Calculated properties

first TS of Y-O cleavage (Y<sub>2</sub>O<sub>3</sub> cluster model YF<sub>2</sub>(H<sub>2</sub>O)-OY(OH)<sub>2</sub>(H<sub>2</sub>O), etchant HF with H<sub>3</sub>O⁺, aqueous), 3 further explicit waters, etchant at 1 mol/L, its parts already together, a path on which the metal first binds the new group; at this point: Y-F forms
functional: B3LYP-D4/C-PCM
d(Y–O) for the bond to the leaving group: 2.302 angstrom
imaginary frequency (absolute value): 106 cm^-1
Y···F distance for the bond being formed: 2.914 angstrom
∠(forming bond, bond to LG): 77 deg

the third intermediate in the aqueous cleavage of the Y-O bond of Y(OH)2(H2O)-OSi(OH)3 (a cluster model of a silicate of Y) by H2O2 (keeping its O-O bond), 3 further explicit waters, etchant at 1 mol/L, a path on which the metal first binds the new group; at this point: with the bond whole and a new group other than water on the metal
functional: B3LYP-D4/C-PCM
d(Y–O) for the bond to the leaving group: 2.460 angstrom

first transition state in the aqueous cleavage of the Y-O bond of Y(OH)2(H2O)-OSi(OH)3 (a cluster model of a silicate of Y) by HF2⁻, 3 further explicit waters, etchant at 1 mol/L, a path on which the metal first binds the new group; at this point: Y-F forms
functional: B3LYP-D4/C-PCM
d(Y–O) for the bond to the leaving group: 2.179 angstrom
imaginary frequency (absolute value): 70 cm^-1
Y···F distance for the bond being formed: 2.947 angstrom
∠(forming bond, bond to LG): 77 deg

third transition state in the aqueous cleavage of the Y-O bond of Y(OH)2(H2O)-OSi(OH)3 (a cluster model of a silicate of Y) by HF, 3 further explicit waters, etchant at 1 mol/L, a path on which the metal first binds the new group; at this point: Y-O breaks
functional: B3LYP-D4/C-PCM
d(Y–O) for the bond to the leaving group: 3.008 angstrom
imaginary frequency (absolute value): 48 cm^-1

second intermediate in Y–O bond cleavage of Y(OH)F(H<sub>2</sub>O)-OY(OH)<sub>2</sub>(H<sub>2</sub>O) (Y<sub>2</sub>O<sub>3</sub> cluster model) by HF in water, 3 further explicit waters, etchant at 1 mol/L, a path on which the metal first binds the new group; at this point: with the bond whole and a new group other than water on the metal
functional: B3LYP-D4/C-PCM
d(Y–O) for the bond to the leaving group: 2.560 angstrom

second intermediate in the aqueous cleavage of the Y-O bond of Y(OH)2(H2O)-OSi(OH)3 (a cluster model of a silicate of Y) by HF with H3O⁺, 3 further explicit waters, etchant at 1 mol/L, its parts already together, a path on which the metal first binds the new group; at this point: with the bond whole and a new group other than water on the metal
functional: B3LYP-D4/C-PCM
d(Y–O) for the bond to the leaving group: 2.417 angstrom
interatomic distance between Y and F in the new bond: 2.084 angstrom
∠(new ligand–central atom–leaving group): 167 deg

second intermediate in Y–O bond cleavage of YF<sub>2</sub>(H<sub>2</sub>O)-OY(OH)<sub>2</sub>(H<sub>2</sub>O) (Y<sub>2</sub>O<sub>3</sub> cluster model) by HF in water, 3 further explicit waters, etchant at 1 mol/L, a path on which the metal first binds the new group; at this point: with the bond whole and a new group other than water on the metal
functional: B3LYP-D4/C-PCM
d(Y–O) for the bond to the leaving group: 2.515 angstrom

the third transition state in the aqueous cleavage of the Y-O bond of Y(OH)2(H2O)-OSi(OH)3 (a cluster model of a silicate of Y) by HF2⁻, 3 further explicit waters, etchant at 1 mol/L, a path on which the metal first binds the new group; at this point: 2 H transfers
functional: B3LYP-D4/C-PCM
d(Y–O) for the bond to the leaving group: 2.440 angstrom
imaginary frequency (absolute value): 878 cm^-1

first intermediate in the cleavage of the Y–O bond of the Y<sub>2</sub>O<sub>3</sub> cluster model Y(OH)F(H<sub>2</sub>O)-OY(OH)<sub>2</sub>(H<sub>2</sub>O) by HF in aqueous solution, 3 further explicit waters, etchant at 1 mol/L, a path on which the metal first binds the new group; at this point: with the bond whole and a new group other than water on the metal
functional: B3LYP-D4/C-PCM
d(Y–O) for the bond to the leaving group: 2.258 angstrom

first intermediate in the cleavage of the Y–O bond of the Y<sub>2</sub>O<sub>3</sub> cluster model Y(OH)F(H<sub>2</sub>O)-OY(OH)<sub>2</sub>(H<sub>2</sub>O) by HF<sub>2</sub>⁻ in water, 3 further explicit waters, etchant at 1 mol/L, a path on which the metal first binds the new group; at this point: with the bond whole and a new group other than water on the metal
functional: B3LYP-D4/C-PCM
d(Y–O) for the bond to the leaving group: 2.304 angstrom

the second transition state in the aqueous cleavage of the Y-O bond of Y(OH)2(H2O)-OSi(OH)3 (a cluster model of a silicate of Y) by HF2⁻, 3 further explicit waters, etchant at 1 mol/L, a path on which the metal first binds the new group; at this point: Y-F forms
functional: B3LYP-D4/C-PCM
d(Y–O) for the bond to the leaving group: 2.164 angstrom
imaginary frequency (absolute value): 92 cm^-1
Y···F distance for the bond being formed: 3.058 angstrom
∠(forming bond, bond to LG): 76 deg

first saddle point on the reaction path for Y–O bond rupture by HCl in water-solvated YCl<sub>2</sub>(H<sub>2</sub>O)-OY(OH)<sub>2</sub>(H<sub>2</sub>O) (cluster model for Y<sub>2</sub>O<sub>3</sub>), 3 further explicit waters, etchant at 1 mol/L, its parts already together, a path on which the metal first binds the new group; at this point: Y-Cl forms
functional: B3LYP-D4/C-PCM
d(Y–O) for the bond to the leaving group: 2.263 angstrom
imaginary frequency (absolute value): 59 cm^-1
Y···Cl distance for the bond being formed: 3.623 angstrom
∠(forming bond, bond to LG): 69 deg